Calculated properties

Task: estimate the RPBE on rescaled r2SCAN geometries result for Br migration by the interstitial mechanism in HfN (Fm-3m) (at rest Br takes a site of N and pushes that atom out) (remark: not checked against measurements; the small cell strains the interstitial, raising its energy; the small cell strains the saddle, raising its energy).
Answer: migration barrier for diffusion in three dimensions (without zero-point energy) 2.34 eV and migration barrier for diffusion in three dimensions (with zero-point energy from r2SCAN) 2.33 eV

Q: What does DFT-r2SCAN give for C hopping between interstitial positions in hexagonal MoP (#187) (remark: not checked against measurements)?
A: The migration barrier for diffusion in three dimensions (without zero-point energy) is 1.80 eV and the migration barrier for diffusion in three dimensions (with zero-point energy) is 1.79 eV.

Q: What does DFT-r2SCAN give for Br hopping between interstitial positions in orthorhombic Ni<sub>2</sub>Si (#62) (at rest Br takes a site of Si and pushes that atom out) (remark: not checked against measurements; the whole cell distorts with the interstitial, so it may depend much on the cell's size; the small cell strains the interstitial, raising its energy; the small cell strains the saddle, raising its energy; the whole cell distorts at a saddle, so it may depend much on the cell's size; an unconverged hop may be higher; a lower path may have been missed)?
A: The migration barrier for diffusion in three dimensions (without zero-point energy) is 0.95 eV and the migration barrier for diffusion in three dimensions (with zero-point energy) is 0.94 eV.

Q: What does r2SCAN+rVV10 on rescaled r2SCAN geometries give for H hopping between interstitial positions in hexagonal Ti<sub>5</sub>Si<sub>3</sub> (#193) (remark: not checked against measurements)?
A: The migration barrier for diffusion in three dimensions (without zero-point energy) is 1.52 eV and the migration barrier for diffusion in three dimensions (with zero-point energy from r2SCAN) is 1.56 eV.

Q: What does r2SCAN+rVV10 on rescaled r2SCAN geometries give for O migration by the interstitial mechanism in ZrB2 (P6/mmm) (remark: not checked against measurements)?
A: The migration barrier for diffusion in three dimensions (without zero-point energy) is 1.17 eV and the migration barrier for diffusion in three dimensions (with zero-point energy from r2SCAN) is 1.13 eV.

Task: estimate the r2SCAN+rVV10 on rescaled r2SCAN geometries result for C hopping between interstitial positions in hexagonal Ta<sub>5</sub>N<sub>6</sub> (#193) (at rest C takes a site of N and pushes that atom out) (remark: not checked against measurements; the real crystal is probably full of vacancies, unlike this ideal one).
Answer: migration barrier for diffusion in three dimensions (without zero-point energy) 3.65 eV and migration barrier for diffusion in three dimensions (with zero-point energy from r2SCAN) 3.61 eV

Task: estimate the DFT-r2SCAN result for F hopping between interstitial positions in cubic Al<sub>2</sub>Pt (#225) (remark: not checked against measurements; the lowest interstitial has a host atom off its site, which may take a high barrier to reach; in the undisturbed crystal it would dissolve less, bind to vacancies more strongly and perhaps move faster; an unconverged hop may be higher; reaching this path from the most stable site may cost more).
Answer: migration barrier for diffusion in three dimensions (without zero-point energy) 0.89 eV and migration barrier for diffusion in three dimensions (with zero-point energy) 0.88 eV

Task: estimate the RPBE on rescaled r2SCAN geometries result for N hopping between interstitial positions in cubic Au (#225) (remark: the same calculation in r2SCAN missed its lab check on diffusivities).
Answer: migration barrier for diffusion in three dimensions (without zero-point energy) 0.64 eV and migration barrier for diffusion in three dimensions (with zero-point energy from r2SCAN) 0.60 eV

Q: What does RPBE on rescaled r2SCAN geometries give for F migration by the interstitial mechanism in TiC (Fm-3m) (at rest F takes a site of C and pushes that atom out) (remark: not checked against measurements; a lower path may have been missed)?
A: The migration barrier for diffusion in three dimensions (without zero-point energy) is 3.98 eV and the migration barrier for diffusion in three dimensions (with zero-point energy from r2SCAN) is 3.98 eV.

Task: estimate the RPBE on rescaled r2SCAN geometries result for S hopping between interstitial positions in tetragonal AlTiN<sub>2</sub> (#141) (at rest S takes a site of N and pushes that atom out) (remark: not checked against measurements; the small cell strains the interstitial, raising its energy; the small cell strains the saddle, raising its energy; a lower path may have been missed).
Answer: migration barrier for diffusion in three dimensions (without zero-point energy) 3.44 eV and migration barrier for diffusion in three dimensions (with zero-point energy from r2SCAN) 3.43 eV

Q: What does RPBE on rescaled r2SCAN geometries give for F hopping between interstitial positions in trigonal W<sub>2</sub>C (#162) (remark: not checked against measurements; reaching this path from the most stable site may cost more)?
A: The migration barrier for diffusion in three dimensions (without zero-point energy) is 2.27 eV and the migration barrier for diffusion in three dimensions (with zero-point energy from r2SCAN) is 2.31 eV.

Q: What does r2SCAN+rVV10 on rescaled r2SCAN geometries give for He hopping between interstitial positions in orthorhombic TiSi<sub>2</sub> (#63) (remark: not checked against measurements; reaching this path from the most stable site may cost more)?
A: The migration barrier for diffusion in three dimensions (without zero-point energy) is 1.70 eV and the migration barrier for diffusion in three dimensions (with zero-point energy from r2SCAN) is 1.65 eV.